Relaxed structures from a DFT study of these cases:
- an N vacancy with added 2 F near the interface of Si2N2O on Si(001)
- an N vacancy near the interface of Si2N2O on Si(001)

They can include metastable forms and reference structures, such as a clean host or a free molecule. Learned potentials proposed many of the starting structures, and made any amorphous part.

A periodic cell (F2H8N49O25Si161, net moment 1 μB), relaxed in r2SCAN:
245
Lattice="11.5491 0 0 0 11.5491 0 -0.0578 0.2343 28.0609" pbc="T T T"
O 7.383 7.494 0.104
N 11.323 0.226 0.177
N 3.507 3.327 0.37
Si 9.497 3.912 0.721
Si 6.547 11.481 0.69
Si 1.377 0.328 0.903
Si 5.109 3.698 0.922
Si 5.917 7.629 0.871
Si 1.362 7.766 0.909
Si 9.699 0.095 0.991
Si 10.476 7.81 0.989
Si 2.08 4.02 1.148
Si 1.892 9.805 2.037
Si 5.817 1.811 2.109
Si 9.619 5.872 2.074
Si 5.964 9.641 2.102
Si 9.52 2.063 2.248
Si 5.592 5.708 2.184
Si 9.752 9.672 2.252
Si 1.664 2.086 2.415
Si 1.916 5.98 2.365
Si 7.643 5.814 3.444
Si 3.89 9.758 3.365
Si 3.801 1.919 3.478
Si 7.621 1.993 3.592
Si 11.465 5.776 3.594
Si 7.783 9.619 3.569
Si 0.086 9.748 3.612
Si 11.35 2.045 3.74
Si 3.823 5.932 3.679
Si 3.812 0.044 4.87
Si 3.819 3.885 4.858
Si 7.659 3.941 4.894
Si 7.669 7.705 4.904
Si 11.518 7.767 4.908
Si 3.848 7.902 4.897
Si 7.686 11.582 4.904
Si 11.496 0.076 5.004
Si 11.458 3.951 5.046
Si 5.736 0.061 6.237
Si 5.725 3.944 6.238
Si 1.909 0.074 6.282
Si 1.912 3.901 6.26
Si 9.523 3.939 6.335
Si 1.907 7.791 6.256
Si 5.746 7.813 6.275
Si 9.587 7.753 6.285
Si 9.562 11.594 6.325
Si 1.899 1.999 7.635
Si 5.732 2.007 7.585
Si 1.914 5.837 7.595
Si 5.702 5.86 7.609
Si 1.873 9.701 7.64
Si 5.733 9.727 7.643
Si 9.555 1.992 7.653
Si 9.558 5.85 7.678
Si 9.551 9.675 7.673
Si 3.822 2.027 8.974
Si 7.621 1.994 8.987
Si 11.503 2.004 8.977
Si -0.017 5.816 8.963
Si 3.796 5.836 8.992
Si 7.607 5.861 8.995
Si 3.802 9.719 9.002
Si 7.623 9.718 9.032
Si 11.503 9.692 9.005
Si 3.805 0.13 10.346
Si 11.497 0.096 10.342
Si 7.597 3.916 10.337
Si 11.52 7.73 10.315
Si 3.792 7.766 10.321
Si 7.615 0.104 10.387
Si 3.785 3.919 10.379
Si 11.506 3.912 10.364
Si 7.603 7.777 10.354
Si 9.576 7.75 11.628
Si 9.571 0.099 11.696
Si 1.878 0.172 11.698
Si 5.7 3.882 11.747
Si 9.53 3.928 11.665
Si 5.678 7.728 11.71
Si 1.885 7.769 11.685
Si 5.686 0.108 11.763
Si 1.863 3.925 11.77
Si 1.866 9.756 12.941
Si 9.511 5.854 13.007
Si 5.64 9.668 13.011
Si 9.603 9.668 12.963
Si 9.539 2.031 13.052
Si 5.712 5.796 13.089
Si 1.891 5.878 13.1
Si 1.843 2.027 13.202
Si 5.673 2.012 13.208
Si 7.632 9.553 14.209
Si 11.43 6.01 14.325
Si -0.011 9.884 14.303
Si 7.634 5.788 14.447
Si 3.698 9.674 14.37
Si 7.676 1.957 14.488
Si 11.386 2.174 14.494
Si 3.825 5.766 14.495
Si 3.75 1.975 14.651
Si 11.472 7.981 15.617
Si 7.58 11.393 15.58
Si 3.735 7.746 15.73
Si 7.562 7.754 15.732
Si 11.289 0.204 15.769
Si 11.474 4.203 15.777
Si 7.775 3.901 15.877
Si 3.728 11.466 15.899
Si 3.774 3.941 16.066
Si 1.762 7.41 16.922
Si 9.533 8.241 16.884
Si 5.781 10.704 16.903
Si 5.609 8.174 17.068
Si 9.32 11.186 17.116
Si 1.643 11.528 17.101
Si 5.871 3.656 17.222
Si 1.729 4.438 17.286
Si 9.692 4.44 17.286
F 1.003 10.042 17.379
O 9.272 1.044 17.999
N 1.633 6.028 18.031
N 9.107 9.639 18.001
H 10.04 3.374 18.246
N 6.091 2.193 18.266
Si 9.774 6.6 18.446
O 5.314 7.269 18.448
O 1.365 3.362 18.473
F 2.916 9.512 18.532
N 6.295 4.691 18.612
Si 6.16 0.499 18.737
N 1.904 0.657 18.658
N 8.287 7.204 19.1
Si 5.496 5.971 19.426
Si 8.857 1.479 19.492
Si 1.706 2.174 19.493
Si 6.649 3.27 19.502
Si 8.343 8.906 19.452
N 11.053 7.007 19.625
N 4.884 11.233 19.645
Si 3.329 0.335 19.726
Si 1.131 6.463 19.67
Si 1.895 9.391 19.778
O 0.283 9.549 19.839
N 7.511 0.49 19.882
H 7.915 6.732 19.92
N 3.371 2.048 19.984
N 8.249 3.036 19.974
N 4.111 5.126 20.017
O 6.855 9.402 19.954
O 10.14 1.19 20.442
N 2.183 7.806 20.374
Si 10.945 8.412 20.646
Si 4.131 3.404 20.679
N 2.568 10.655 20.708
O 5.724 3.113 20.846
N 1.348 5.266 20.82
O 6.29 6.453 20.824
Si 5.539 10.013 20.772
N 9.347 8.898 20.871
N 0.829 2.457 21.009
Si 3.008 5.46 21.271
N 4.768 8.578 21.461
Si 7.502 0.348 21.599
Si 10.844 2.071 21.617
Si 8.437 3.28 21.692
O 10.05 3.503 21.801
Si 1.373 3.871 21.835
N 3.089 3.862 21.909
Si 3.128 8.086 21.866
N 6.045 11.132 22.016
H 7.695 4.45 22.138
Si 5.961 7.436 22.104
O 0.021 8.233 22.148
N 8.73 10.996 22.336
Si 8.759 9.312 22.434
Si 2.454 10.776 22.368
N 8.047 1.782 22.497
N 3.073 6.546 22.566
N 7.261 8.443 22.696
O 1.084 11.4 22.9
O 3.633 11.709 22.866
N 2.626 9.232 23.022
N 10.759 1.423 23.233
Si 5.177 0.309 23.271
Si 9.144 0.724 23.418
N 5.197 2.022 23.413
H 6.066 2.537 23.444
N 0.831 4.252 23.466
N 5.415 6.387 23.477
H 6.949 8.708 23.633
Si 11.139 8.078 23.716
Si 0.819 1.087 23.915
O 7.971 6.063 23.872
N 10.563 6.501 23.917
N 9.781 9.141 23.887
N 2.208 2.123 23.977
Si 3.811 5.954 24.025
Si 3.888 2.587 24.317
Si 11.34 5.105 24.432
N 3.524 4.298 24.475
Si 6.555 5.955 24.623
Si 1.911 3.673 24.699
Si 2.219 9.346 24.676
Si 9.241 5.955 24.819
N 0.9 8.204 24.846
N 5.476 11.336 24.858
N 8.535 11.567 24.907
N 9.892 4.361 25.019
H 1.799 10.681 24.984
O 6.569 4.45 25.222
H 5.29 10.388 25.157
Si 9.23 10.034 25.261
N 3.233 6.774 25.433
O 0.579 0.721 25.478
O 6.463 7.089 25.795
O 3.482 9.291 25.764
N 0.683 5.532 25.887
Si 1.53 6.977 25.884
N 4.127 2.049 25.985
Si 5.426 0.96 26.1
O 8.097 9.179 26.074
N 6.866 1.947 26.165
O 8.955 6.693 26.24
N 9.794 1.741 26.33
O 10.425 10.488 26.279
Si 8.261 0.974 26.374
N 1.639 3.234 26.357
Si 9.767 3.438 26.447
Si 10.978 0.478 26.553
Si 6.881 3.616 26.605
Si 7.73 7.703 26.607
Si 3.568 7.935 26.672
Si 2.946 2.421 27.162
Si 0.802 4.419 27.271
N 8.375 3.892 27.364
N 1.999 7.672 27.4
O 5.439 11.651 27.491
O 5.78 4.234 27.574
H 10.02 8.2 27.639
N 10.791 3.983 27.702
O 4.736 8.013 27.746
O 2.408 1.004 27.805
N 8.144 0.276 28.008

A periodic cell (F2H8N49O25Si161, net moment 1 μB), relaxed in r2SCAN:
245
Lattice="11.5491 0 0 0 11.5491 0 -0.0578 0.2343 28.0609" pbc="T T T"
O 7.382 7.493 0.107
N 11.322 0.23 0.179
N 3.506 3.329 0.37
Si 9.496 3.916 0.722
Si 6.546 11.484 0.691
Si 1.376 0.33 0.904
Si 5.107 3.701 0.924
Si 5.917 7.63 0.874
Si 1.361 7.768 0.911
Si 9.699 0.098 0.993
Si 10.475 7.813 0.991
Si 2.079 4.023 1.148
Si 1.891 9.807 2.038
Si 5.817 1.814 2.11
Si 9.618 5.876 2.076
Si 5.964 9.644 2.104
Si 9.52 2.067 2.249
Si 5.591 5.71 2.186
Si 9.752 9.676 2.253
Si 1.664 2.088 2.416
Si 1.916 5.982 2.366
Si 7.642 5.817 3.445
Si 3.89 9.762 3.366
Si 3.801 1.923 3.479
Si 7.621 1.997 3.593
Si 11.465 5.78 3.595
Si 7.783 9.623 3.571
Si 0.086 9.751 3.613
Si 11.35 2.049 3.741
Si 3.823 5.936 3.681
Si 3.812 0.048 4.871
Si 3.819 3.889 4.859
Si 7.66 3.944 4.895
Si 7.669 7.709 4.906
Si 11.518 7.771 4.909
Si 3.848 7.906 4.898
Si 7.686 11.586 4.905
Si 11.497 0.079 5.004
Si 11.458 3.954 5.046
Si 5.736 0.066 6.237
Si 5.725 3.948 6.238
Si 1.91 0.078 6.283
Si 1.912 3.905 6.261
Si 9.524 3.943 6.335
Si 1.908 7.795 6.257
Si 5.746 7.817 6.276
Si 9.588 7.757 6.286
Si 9.564 11.598 6.325
Si 1.9 2.003 7.636
Si 5.733 2.012 7.585
Si 1.915 5.841 7.597
Si 5.703 5.864 7.61
Si 1.875 9.706 7.642
Si 5.733 9.732 7.644
Si 9.558 1.996 7.652
Si 9.56 5.854 7.678
Si 9.553 9.68 7.673
Si 3.823 2.032 8.975
Si 7.624 1.999 8.983
Si 11.505 2.009 8.979
Si -0.016 5.82 8.964
Si 3.797 5.84 8.993
Si 7.609 5.864 8.996
Si 3.803 9.724 9.004
Si 7.625 9.724 9.03
Si 11.505 9.697 9.006
Si 3.806 0.135 10.347
Si 11.499 0.101 10.344
Si 7.601 3.917 10.336
Si 11.522 7.734 10.315
Si 3.794 7.77 10.322
Si 7.618 0.111 10.385
Si 3.786 3.924 10.381
Si 11.508 3.916 10.367
Si 7.606 7.783 10.351
Si 9.577 7.753 11.627
Si 9.572 0.106 11.695
Si 1.88 0.179 11.701
Si 5.704 3.883 11.744
Si 9.532 3.932 11.666
Si 5.683 7.731 11.706
Si 1.887 7.772 11.686
Si 5.69 0.116 11.76
Si 1.866 3.933 11.774
Si 1.87 9.761 12.941
Si 9.514 5.858 13.006
Si 5.647 9.674 13.003
Si 9.604 9.674 12.958
Si 9.541 2.036 13.056
Si 5.72 5.798 13.081
Si 1.895 5.886 13.107
Si 1.844 2.034 13.207
Si 5.673 2.016 13.21
Si 7.635 9.557 14.207
Si 11.433 6.021 14.33
Si -0.011 9.899 14.296
Si 7.638 5.791 14.445
Si 3.708 9.688 14.362
Si 7.676 1.963 14.489
Si 11.387 2.183 14.502
Si 3.837 5.775 14.492
Si 3.75 1.984 14.658
Si 11.453 8.004 15.615
Si 7.581 11.397 15.578
Si 3.779 7.761 15.717
Si 7.567 7.758 15.731
Si 11.288 0.209 15.773
Si 11.476 4.215 15.783
Si 7.775 3.906 15.879
Si 3.726 11.468 15.902
Si 3.775 3.956 16.067
Si 1.772 7.235 16.743
Si 9.529 8.247 16.894
Si 5.782 10.708 16.903
Si 5.626 8.184 17.078
Si 9.317 11.189 17.117
Si 1.637 11.506 17.101
Si 5.869 3.659 17.222
Si 9.691 4.445 17.288
Si 1.732 4.458 17.287
F 1.003 10.014 17.363
O 9.266 1.048 17.999
N 9.102 9.645 18.007
N 1.637 6.052 18.052
H 10.04 3.379 18.249
N 6.087 2.195 18.267
O 5.316 7.272 18.45
O 1.374 3.37 18.471
Si 9.771 6.603 18.453
F 2.876 9.442 18.522
N 6.292 4.693 18.615
Si 6.157 0.501 18.736
N 1.899 0.648 18.655
N 8.283 7.208 19.103
Si 5.493 5.972 19.428
Si 8.852 1.48 19.493
Si 1.703 2.174 19.486
Si 6.645 3.272 19.503
Si 8.338 8.909 19.456
N 11.047 7.011 19.635
N 4.878 11.227 19.639
Si 3.326 0.335 19.723
Si 1.125 6.472 19.688
Si 1.888 9.387 19.793
O 0.277 9.549 19.838
N 7.506 0.491 19.883
H 7.908 6.736 19.921
N 3.368 2.047 19.979
N 8.245 3.037 19.975
N 4.108 5.128 20.02
O 6.85 9.402 19.958
O 10.135 1.188 20.442
N 2.169 7.808 20.396
Si 4.127 3.403 20.677
Si 10.937 8.417 20.652
N 2.57 10.652 20.707
O 5.72 3.111 20.846
N 1.345 5.265 20.825
O 6.287 6.454 20.826
Si 5.533 10.012 20.773
N 9.34 8.902 20.876
N 0.825 2.455 21.004
Si 3.005 5.458 21.276
N 4.763 8.577 21.464
Si 7.498 0.349 21.6
Si 10.841 2.07 21.615
Si 8.434 3.281 21.693
O 10.048 3.502 21.8
Si 1.37 3.867 21.835
N 3.087 3.859 21.91
Si 3.125 8.085 21.876
N 6.039 11.134 22.014
H 7.694 4.452 22.139
Si 5.957 7.437 22.107
O 0.015 8.245 22.154
N 8.724 10.997 22.34
Si 8.753 9.313 22.44
Si 2.455 10.777 22.369
N 8.043 1.784 22.498
N 3.07 6.543 22.573
N 7.255 8.445 22.7
O 1.083 11.401 22.898
O 3.63 11.716 22.859
N 2.627 9.236 23.029
N 10.756 1.422 23.232
Si 5.174 0.312 23.27
Si 9.14 0.726 23.42
N 5.195 2.025 23.415
H 6.064 2.539 23.449
N 0.827 4.249 23.466
N 5.413 6.387 23.479
H 6.943 8.707 23.638
Si 11.136 8.083 23.722
Si 0.816 1.087 23.915
O 7.97 6.065 23.873
N 10.562 6.504 23.917
N 9.775 9.143 23.893
N 2.206 2.123 23.978
Si 3.81 5.953 24.03
Si 3.885 2.588 24.319
Si 11.338 5.106 24.43
N 3.52 4.298 24.477
Si 6.554 5.957 24.625
Si 1.907 3.673 24.701
Si 2.217 9.351 24.682
Si 9.24 5.958 24.82
N 0.897 8.209 24.851
N 5.472 11.339 24.858
N 8.532 11.57 24.91
N 9.891 4.364 25.019
H 1.797 10.686 24.986
O 6.568 4.452 25.223
H 5.294 10.389 25.157
Si 9.226 10.038 25.266
N 3.233 6.777 25.436
O 0.575 0.722 25.477
O 6.462 7.092 25.796
O 3.478 9.295 25.771
N 0.685 5.532 25.884
Si 1.529 6.979 25.886
N 4.125 2.05 25.987
Si 5.425 0.962 26.101
O 8.092 9.184 26.08
N 6.864 1.95 26.167
O 8.954 6.698 26.241
N 9.792 1.745 26.332
O 10.422 10.491 26.283
Si 8.26 0.978 26.377
N 1.637 3.234 26.358
Si 9.766 3.442 26.448
Si 10.976 0.481 26.555
Si 6.88 3.619 26.606
Si 7.728 7.706 26.609
Si 3.567 7.937 26.676
Si 2.945 2.422 27.164
Si 0.801 4.42 27.271
N 8.373 3.896 27.365
N 1.998 7.671 27.403
O 5.439 11.652 27.491
O 5.779 4.238 27.575
H 10.02 8.203 27.641
N 10.79 3.988 27.702
O 4.735 8.015 27.748
O 2.407 1.004 27.806
N 8.143 0.28 28.01

A periodic cell (F2H8N49O25Si161, charge -1), relaxed in r2SCAN:
245
Lattice="11.5491 0 0 0 11.5491 0 -0.0578 0.2343 28.0609" pbc="T T T"
O 7.383 7.493 0.106
N 11.323 0.23 0.176
N 3.508 3.33 0.369
Si 9.497 3.916 0.724
Si 6.546 11.484 0.69
Si 1.377 0.33 0.903
Si 5.109 3.7 0.924
Si 5.918 7.629 0.875
Si 1.361 7.768 0.912
Si 9.7 0.098 0.992
Si 10.476 7.812 0.992
Si 2.081 4.022 1.148
Si 1.893 9.806 2.037
Si 5.819 1.813 2.11
Si 9.62 5.874 2.078
Si 5.965 9.643 2.103
Si 9.522 2.066 2.25
Si 5.593 5.709 2.187
Si 9.753 9.675 2.253
Si 1.666 2.087 2.414
Si 1.917 5.981 2.366
Si 7.644 5.814 3.448
Si 3.891 9.759 3.366
Si 3.802 1.921 3.479
Si 7.623 1.994 3.594
Si 11.468 5.777 3.595
Si 7.784 9.62 3.571
Si 0.089 9.748 3.612
Si 11.353 2.046 3.741
Si 3.824 5.933 3.681
Si 3.813 0.046 4.87
Si 3.82 3.886 4.86
Si 7.662 3.941 4.897
Si 7.671 7.707 4.907
Si 11.521 7.767 4.909
Si 3.85 7.902 4.899
Si 7.688 11.583 4.907
Si 11.501 0.076 5.003
Si 11.462 3.951 5.046
Si 5.736 0.061 6.237
Si 5.727 3.944 6.239
Si 1.912 0.074 6.285
Si 1.915 3.901 6.264
Si 9.529 3.94 6.336
Si 1.91 7.79 6.26
Si 5.747 7.812 6.278
Si 9.592 7.752 6.286
Si 9.569 11.594 6.324
Si 1.902 1.999 7.639
Si 5.733 2.007 7.584
Si 9.565 1.991 7.65
Si 1.917 5.837 7.601
Si 5.705 5.859 7.612
Si 1.877 9.701 7.644
Si 5.732 9.727 7.642
Si 9.564 5.85 7.68
Si 9.558 9.675 7.671
Si 3.826 2.027 8.979
Si 7.629 1.994 8.975
Si 11.508 2.006 8.984
Si -0.013 5.816 8.971
Si 3.8 5.834 8.999
Si 7.613 5.858 8.996
Si 3.804 9.717 9.008
Si 7.627 9.717 9.021
Si 11.508 9.692 9.01
Si 11.504 0.096 10.348
Si 7.603 3.907 10.332
Si -0.021 7.73 10.323
Si 3.796 7.764 10.329
Si 7.611 7.78 10.347
Si 3.807 0.128 10.35
Si 7.623 0.105 10.371
Si 3.787 3.917 10.388
Si 11.512 3.911 10.375
Si 9.577 7.743 11.627
Si 1.883 0.174 11.709
Si 5.712 3.882 11.741
Si 9.528 3.924 11.665
Si 5.692 7.724 11.702
Si 1.891 7.759 11.699
Si 9.568 11.644 11.688
Si 5.7 0.112 11.751
Si 1.868 3.934 11.786
Si 1.879 9.754 12.949
Si 9.535 2.023 13.047
Si 9.521 5.849 13.005
Si 5.657 9.672 12.993
Si 9.612 9.666 12.956
Si 5.716 5.795 13.078
Si 1.898 5.879 13.135
Si 1.841 2.03 13.217
Si 5.672 2.011 13.201
Si 7.641 9.55 14.205
Si 11.431 6.01 14.349
Si -0.009 9.875 14.299
Si 7.638 5.791 14.434
Si 3.73 9.687 14.362
Si 7.672 1.963 14.487
Si 11.368 2.167 14.503
Si 3.843 5.796 14.514
Si 3.76 1.991 14.662
Si 11.492 7.993 15.635
Si 7.583 11.395 15.573
Si 3.783 7.788 15.734
Si 7.579 7.753 15.734
Si 11.291 0.188 15.766
Si 11.473 4.187 15.778
Si 7.769 3.912 15.876
Si 3.733 11.472 15.896
Si 3.764 3.965 16.061
Si 1.79 6.937 16.578
Si 9.551 8.244 16.886
Si 5.787 10.702 16.9
Si 5.636 8.189 17.068
Si 9.322 11.18 17.11
Si 1.643 11.494 17.091
Si 5.855 3.656 17.207
Si 1.729 4.5 17.248
Si 9.69 4.439 17.278
F 1.028 9.997 17.362
O 9.265 1.042 17.995
N 9.104 9.642 18.008
N 1.634 6.051 18.111
N 6.085 2.193 18.264
H 10.022 3.378 18.25
O 5.324 7.278 18.448
O 1.391 3.39 18.458
Si 9.773 6.603 18.451
F 2.885 9.414 18.527
N 1.902 0.649 18.645
N 6.279 4.691 18.61
Si 6.154 0.5 18.728
N 8.283 7.207 19.103
Si 5.488 5.976 19.42
Si 8.336 8.908 19.448
Si 8.847 1.48 19.483
Si 1.707 2.189 19.457
Si 6.637 3.272 19.494
N 4.874 11.23 19.638
Si 3.32 0.339 19.716
Si 1.115 6.473 19.704
N 11.034 7.007 19.657
Si 1.89 9.38 19.787
O 0.278 9.547 19.835
N 7.503 0.49 19.88
H 7.909 6.734 19.92
N 3.366 2.05 19.976
N 8.238 3.035 19.972
N 4.105 5.137 20.03
O 6.848 9.402 19.962
O 10.127 1.189 20.441
N 2.161 7.812 20.42
Si 4.122 3.41 20.67
Si 10.933 8.421 20.65
N 2.566 10.653 20.703
O 5.715 3.114 20.843
O 6.284 6.455 20.826
Si 5.528 10.015 20.766
N 1.334 5.274 20.855
N 9.336 8.909 20.875
N 0.826 2.456 20.996
Si 2.999 5.462 21.282
N 4.76 8.581 21.469
Si 7.496 0.35 21.594
Si 10.842 2.074 21.604
Si 8.43 3.28 21.684
O 10.044 3.503 21.798
Si 1.37 3.864 21.832
N 3.087 3.859 21.913
Si 3.121 8.088 21.881
N 6.038 11.134 22.012
H 7.692 4.451 22.136
Si 5.955 7.439 22.101
O 0.01 8.261 22.158
N 8.72 10.999 22.343
Si 8.749 9.315 22.435
Si 2.454 10.779 22.363
N 8.04 1.785 22.496
N 3.069 6.547 22.583
N 7.254 8.444 22.702
O 1.083 11.399 22.901
O 3.628 11.718 22.86
N 2.63 9.243 23.036
N 10.756 1.424 23.226
Si 5.173 0.311 23.265
Si 9.138 0.731 23.415
N 5.199 2.024 23.42
H 6.065 2.542 23.427
N 0.825 4.24 23.472
N 5.415 6.387 23.481
H 6.935 8.716 23.634
Si 11.135 8.089 23.721
Si 0.814 1.089 23.909
O 7.974 6.066 23.874
N 10.567 6.507 23.918
N 9.77 9.143 23.896
N 2.209 2.12 23.982
Si 3.812 5.954 24.031
Si 3.887 2.589 24.316
Si 11.341 5.107 24.431
N 3.521 4.298 24.482
Si 6.557 5.959 24.622
Si 1.908 3.669 24.7
Si 2.216 9.357 24.685
Si 9.244 5.962 24.82
N 0.897 8.212 24.853
N 5.471 11.339 24.856
N 8.533 11.575 24.91
N 9.892 4.368 25.022
H 1.793 10.689 25
O 6.571 4.456 25.225
H 5.286 10.391 25.156
Si 9.224 10.041 25.264
N 3.235 6.776 25.44
O 0.57 0.728 25.473
O 6.465 7.093 25.796
O 3.478 9.296 25.775
N 0.683 5.537 25.888
Si 1.53 6.982 25.886
N 4.127 2.051 25.987
Si 5.426 0.963 26.097
O 8.091 9.19 26.084
N 6.864 1.952 26.168
O 8.958 6.704 26.24
N 9.792 1.749 26.335
O 10.42 10.493 26.282
Si 8.26 0.98 26.376
N 1.637 3.235 26.36
Si 9.766 3.446 26.449
Si 10.975 0.484 26.553
Si 6.881 3.621 26.606
Si 7.73 7.709 26.608
Si 3.567 7.937 26.677
Si 2.946 2.423 27.162
Si 0.802 4.423 27.271
N 8.374 3.899 27.366
N 1.998 7.673 27.404
O 5.441 11.653 27.488
O 5.78 4.239 27.576
H 10.021 8.203 27.642
N 10.791 3.99 27.704
O 4.736 8.014 27.749
O 2.408 1.004 27.804
N 8.144 0.28 28.009

A periodic cell (F2H8N49O25Si161, charge -1), relaxed in r2SCAN:
245
Lattice="11.5491 0 0 0 11.5491 0 -0.0578 0.2343 28.0609" pbc="T T T"
O 7.373 7.46 0.1
N 11.326 0.223 0.179
N 3.518 3.319 0.354
Si 9.516 3.903 0.732
Si 6.543 11.492 0.708
Si 1.389 0.329 0.883
Si 5.111 3.686 0.934
Si 5.911 7.599 0.867
Si 1.389 7.749 0.907
Si 9.702 0.085 0.991
Si 10.501 7.789 0.983
Si 2.092 4.007 1.139
Si 1.919 9.798 2.018
Si 5.838 1.808 2.13
Si 9.648 5.858 2.082
Si 5.972 9.622 2.089
Si 5.607 5.689 2.199
Si 9.771 9.653 2.241
Si 9.539 2.049 2.254
Si 1.695 2.07 2.408
Si 1.946 5.963 2.363
Si 7.669 5.795 3.447
Si 3.911 9.739 3.365
Si 3.825 1.903 3.489
Si 7.647 1.98 3.605
Si 11.499 5.758 3.593
Si 7.8 9.595 3.556
Si 0.115 9.732 3.595
Si 11.382 2.021 3.732
Si 3.845 5.913 3.693
Si 3.854 3.865 4.869
Si 7.697 3.925 4.902
Si 7.701 7.686 4.905
Si 0.011 7.752 4.898
Si 3.882 7.883 4.907
Si 3.846 11.571 4.874
Si 7.716 11.556 4.9
Si 11.533 0.052 4.997
Si 11.502 3.925 5.034
Si 5.765 3.919 6.246
Si 5.774 11.581 6.241
Si 1.948 3.874 6.263
Si 9.574 3.913 6.322
Si 9.632 7.733 6.273
Si 1.943 7.767 6.261
Si 5.785 7.783 6.287
Si 1.944 11.596 6.283
Si 9.601 11.568 6.316
Si 1.942 1.972 7.636
Si 5.778 1.979 7.588
Si 9.605 1.969 7.642
Si 1.961 5.809 7.599
Si 5.757 5.827 7.627
Si 1.918 9.676 7.645
Si 9.627 5.822 7.655
Si 5.78 9.698 7.653
Si 9.601 9.65 7.666
Si 0 1.971 8.976
Si 3.867 1.992 8.975
Si 7.677 1.971 8.979
Si 0.033 5.779 8.968
Si 3.841 5.797 9.001
Si 7.698 5.817 8.982
Si 0 9.665 9.007
Si 3.847 9.689 9.01
Si 7.684 9.69 9.031
Si 7.678 3.882 10.344
Si 0.028 7.697 10.311
Si 3.846 7.729 10.324
Si 7.697 7.73 10.329
Si 0.004 11.617 10.347
Si 3.855 0.099 10.353
Si 7.686 0.086 10.377
Si 0.015 3.871 10.373
Si 3.836 3.876 10.391
Si 9.65 7.723 11.644
Si 1.928 0.136 11.71
Si 5.761 0.098 11.738
Si 5.772 3.863 11.734
Si 9.607 3.852 11.7
Si 1.932 7.732 11.688
Si 5.773 7.675 11.655
Si 9.634 11.624 11.705
Si 1.912 3.85 11.791
Si 5.764 9.62 12.909
Si 1.957 9.716 12.946
Si 9.554 5.802 12.996
Si 9.693 9.658 12.98
Si 9.656 1.959 13.133
Si 1.938 5.824 13.085
Si 5.756 5.78 13.079
Si 5.751 2.004 13.186
Si 1.919 1.961 13.255
Si 7.702 9.539 14.19
Si 11.467 5.879 14.305
Si 3.869 9.676 14.258
Si 0.089 9.835 14.335
Si 7.679 5.752 14.44
Si 7.741 1.915 14.493
Si 3.864 5.757 14.49
Si 3.867 1.904 14.632
Si 11.495 2.014 14.646
Si 11.417 7.887 15.521
Si 7.616 11.357 15.591
Si 7.561 7.731 15.698
Si 3.765 7.792 15.655
Si -0.004 4.128 15.843
Si 3.719 11.369 15.801
Si 7.835 3.869 15.875
Si 3.813 3.928 16.028
Si 11.365 11.538 15.991
Si 1.739 7.548 16.839
Si 5.766 10.688 16.826
Si 9.513 8.194 16.876
F 2.206 1.75 17.022
Si 5.613 8.175 17.03
Si 5.897 3.623 17.167
Si 9.305 11.13 17.152
Si 9.736 4.414 17.322
Si 1.805 4.554 17.337
Si 1.289 0.578 17.729
F 1.417 8.815 17.854
O 9.267 0.997 18.044
N 1.677 6.214 17.961
N 9.088 9.576 18.021
N 6.083 2.14 18.198
H 10.03 3.346 18.307
O 5.321 7.243 18.395
Si 9.79 6.602 18.464
N 6.277 4.645 18.582
N 2.246 11.004 18.579
Si 6.149 0.442 18.693
O 1.434 3.698 18.672
N 8.282 7.15 19.122
Si 5.463 5.931 19.359
Si 8.804 1.47 19.515
Si 1.358 2.269 19.456
Si 6.547 3.208 19.469
Si 8.316 8.854 19.471
Si 1.167 6.667 19.615
N 11.072 7.157 19.578
Si 3.322 0.202 19.729
Si 1.739 9.746 19.715
N 4.913 11.219 19.663
N 3.087 1.922 19.797
N 7.477 0.458 19.888
N 4.039 5.091 19.865
H 7.921 6.661 19.934
N 8.133 3.011 20.006
O 6.838 9.368 19.968
O 0.134 9.784 19.996
N 2.16 8.077 20.237
O 10.059 1.258 20.518
Si 3.919 3.31 20.466
O 5.498 2.973 20.71
Si 10.916 8.499 20.676
N 1.33 5.471 20.793
O 6.196 6.421 20.794
Si 5.53 10.011 20.777
N 9.29 8.862 20.908
N 2.642 10.672 20.884
N 0.634 2.656 21.022
Si 3.019 5.466 21.17
N 4.749 8.598 21.444
Si 7.454 0.327 21.606
Si 10.714 2.189 21.685
Si 8.271 3.268 21.719
N 2.98 3.849 21.758
Si 1.269 4.045 21.771
Si 3.085 8.175 21.77
O 9.858 3.582 21.905
N 6.002 11.113 22.05
H 7.412 4.371 22.136
Si 5.909 7.43 22.07
O 0.003 8.248 22.168
N 3.12 6.586 22.433
N 8.689 10.986 22.354
N 7.967 1.758 22.524
Si 8.705 9.299 22.454
Si 2.455 10.77 22.511
N 7.215 8.422 22.698
O 1.049 11.413 22.938
N 2.592 9.187 23.065
O 3.611 11.623 23.182
Si 5.191 0.277 23.343
N 10.7 1.467 23.264
H 6.013 2.547 23.324
Si 9.095 0.72 23.43
N 5.172 1.995 23.393
N 0.819 4.359 23.446
N 5.398 6.394 23.458
H 6.878 8.674 23.629
Si 11.106 8.091 23.728
Si 0.773 1.121 23.912
N 2.163 2.157 23.936
Si 3.783 5.982 23.937
O 7.945 6.037 23.852
N 10.524 6.516 23.926
N 9.739 9.14 23.904
Si 3.859 2.58 24.266
N 3.516 4.31 24.366
Si 11.316 5.14 24.456
Si 1.906 3.708 24.632
Si 6.529 5.971 24.609
Si 2.2 9.316 24.706
Si 9.206 5.947 24.81
N 0.849 8.211 24.882
N 5.583 11.341 24.928
N 8.528 11.573 24.93
N 9.88 4.364 25.029
H 1.765 10.649 25.014
O 6.552 4.483 25.249
H 5.303 10.418 25.237
Si 9.218 10.041 25.277
N 3.193 6.778 25.372
O 0.57 0.756 25.483
O 6.445 7.135 25.758
O 3.478 9.284 25.789
N 4.115 2.061 25.943
N 0.625 5.565 25.922
Si 1.501 6.981 25.885
Si 5.434 0.999 26.118
O 8.101 9.193 26.12
N 6.871 1.98 26.185
O 8.916 6.683 26.231
N 1.662 3.292 26.311
O 10.428 10.495 26.28
Si 8.252 0.983 26.387
N 9.784 1.745 26.352
Si 9.767 3.441 26.456
Si 10.973 0.486 26.556
Si 6.89 3.646 26.621
Si 7.711 7.708 26.601
Si 3.57 7.9 26.649
Si 2.942 2.442 27.123
Si 0.803 4.427 27.264
N 8.384 3.909 27.381
N 2.015 7.639 27.399
O 5.403 11.729 27.536
O 5.793 4.253 27.599
H 10.045 8.155 27.629
N 10.806 3.957 27.71
O 4.734 7.949 27.733
O 2.383 1.03 27.763
N 8.135 0.277 28.018
